Calculated properties

Task: estimate the r2SCAN+rVV10 result for Rb3Ag2PdCl9 in P-3m1.
Answer: ε2^inter(0.5 eV) 20, ε2^inter(0.75 eV) 25, ε2^inter(1 eV) 18, ε2^inter(1.25 eV) 7.3, ε2^inter(1.5 eV) 5.6 and ε2^inter(2 eV) 3.0

Task: estimate the r2SCAN result for Ru3VTi2 in P4/mmm.
Answer: ε2^inter(0.5 eV) 35, ε2^inter(0.75 eV) 48, ε2^inter(1 eV) 42, ε2^inter(1.25 eV) 29, ε2^inter(1.5 eV) 27 and ε2^inter(2 eV) 38